Computed values

[r²SCAN+rVV10//rev-vdW-DF2] reaction MoF5* → MoF4* + F* on Si-terminated tetragonal MoSi2(112) precovered with 6.5 CH3 per nm², supercell area of 1.24 nm² (remark: the same calculation in rev-vdW-DF2 missed its lab check on clean surfaces' barriers; the surface itself rearranges; the layer rearranges into a higher form than its reference, and a lower one may exist; the layer has a lower arrangement that the search missed; the saddle has no imaginary mode on a rigid slab; may include a further rebuilding of the surface): energy barrier for the surface reaction from the adsorbed initial state = 1.00 eV
[HSE06 hybrid DFT] monoclinic Ga2O3, Ca_Ga-C_O associate, minimum-energy configuration at every charge state (remark: the pair may not be bound; the supercell may bias an open shell's anisotropy; not checked against measurements): ΔE_form at ε_vol = -1.5% (hydrostatic), q = -2, E_F at VBM = 384 meV, ΔE_form at ε_vol = +1.5% (hydrostatic), q = -2, E_F at VBM = -382 meV, strain-induced shift in formation energy under -2% in-plane biaxial strain on (001), q = -2, E_F = E_VBM = 763 meV, strain-induced shift in formation energy under +2% in-plane biaxial strain on (001), q = -2, E_F = E_VBM = -995 meV, strain-induced shift in formation energy for charge state q = -2 with E_F at the valence band maximum, uniaxial stress along [100], ε = -1% = 107 meV, strain-induced shift in formation energy for charge state q = -2 with E_F at the valence band maximum, uniaxial stress along [100], ε = +1% = -110 meV
[PBEsol on HSE06 geometries] HfZrO4 [Pc, no. 7], Y_Hf-C_O associate, polar orthorhombic phase, Hf and Zr in alternate (001) planes, charge 0, spin 1/2, on the O site with 2 Hf and 2 Zr at a mean 2.19 Å, about C1 symmetry, nucleus: Y with 7 O at 2.16 to 3.02 Å and 1 C at 2.61 Å, part of the defect, 2.61 Å from the atom with the most spin (remark: this charge is never the stable one; the isotropic part lacks core polarization): A_iso(⁸⁹Y) = -8.55 MHz, ⁸⁹Y dipolar hyperfine coupling constant T (A∥ = A_iso + 2T) = -2.74 MHz
[r²SCAN+rVV10] 4H-SiC(000-1)–H (one H per topmost C) after Cl substitution at 12.2 sites per nm², removal of one surface atom as CCl4(g), 0.98 nm² supercell (remark: not checked against measurements; a rebuilt layer, which a real surface needn't reach; an upper bound; on the hexagonally stacked one of this polytype's two terraces): energy required for removal at the least strongly held site found, any ligands being taken from the surface = 10.36 eV
[r2SCAN meta-GGA] Ni2Si [Pnma], dissolved La, rich limits set by the pure elements or spontaneous vacancies, ignoring other compounds (remark: this method missed its lab check; this route is in doubt): equilibrium E_a for Ni-vacancy-assisted diffusion from the ground-state site, Ni-rich = 4.25 eV, activation energy for Ni-vacancy-mediated diffusion at equilibrium under Si-rich conditions, referenced to the most stable site = 1.09 eV
[r²SCAN+rVV10] unsupported 6-cation-layer HfO2 (111) slab cleaved from the monoclinic P21/c phase, unpassivated, 1 La on Hf sites plus 1 interstitial H per 49 Å² surface cell, dopants in the subsurface cation layer (remark: not checked against measurements): average effective coordination number of La = 7.4, average nearest-neighbor bond length of La = 2.503 Å, average q_Bader(La) = 2.20 e, shortest La–H distance = 3.26 Å, mean Δ(bond vector) far from dopants = 0.01 Å
[optB88-vdW//rev-vdW-DF2] reaction Ir(EtCp)(chd)* → Ir(chd)* + (EtCp)* on Ir(111) precovered with 5.6 CO per nm², 1.61 nm² cell, chd: 1,3-cyclohexadiene (remark: the same calculation in rev-vdW-DF2 missed its lab check on clean surfaces' barriers; DFT didn't follow the whole path; the saddle is mainly another motion than the bond's breaking): energy barrier for the surface reaction from the adsorbed initial state = 0.75 eV
[r2SCAN meta-GGA] hcp Ru (11-21)[1-100] symmetric tilt grain boundary containing Ga, solute coverage of one atom per 0.84 nm² (remark: this method missed its lab check): lowest segregation energy, referenced to a substitutional site in bulk Ru (negative values favour segregation) = -0.62 eV
[rev-vdW-DF2] Q³ α-cristobalite SiO2(101) surface (4.9 SiOH nm⁻²), band of the Si-O stretch of OH bonded to In and Si (one mode per cell) at the reacting site after the step O-H* + InMe3 → O-InMe2* + CH4, 1.6 nm² surface cell (remark: the product may have lower forms): mean bond length ⟨r⟩ of the stretching bonds = 1.672 Å
[RPBE on r²SCAN geometries] Os [P63/mmc, no. 194], Pd_Os defect (remark: not checked against measurements): Pd defect formation energy (reference: elemental bulk Pd) = 0.98 eV
[r²SCAN+rVV10] Si-doped layered hexagonal Al0.75Sc0.25N with charge-compensating cation vacancies (Si on 6.25%, vacancies on 2.08% of cation sites), layers held flat, in-plane cell vectors of the wurtzite phase's (0001) plane scaled by -3% biaxial strain, one special quasi-random Al32Sc12Si3N48 cell (remark: not checked against measurements): energy above the wurtzite film = 493.1 meV per formula unit
[PBEsol on HSE06 geometries] α-quartz GeO2, Mg_Ge defect, charge +2, spin 2, about C1 symmetry, nucleus: Mg with 5 O at 2.00 to 2.24 Å, part of the defect, 3.42 Å from the atom with the most spin (remark: a lower, rearranged state exists; the ground state is unsure; another electronic state than HSE06's; the isotropic part lacks core polarization): isotropic HFCC of magnesium-25 = 2.06 MHz, b(²⁵Mg) = (A∥ − a)/2 = 0.03 MHz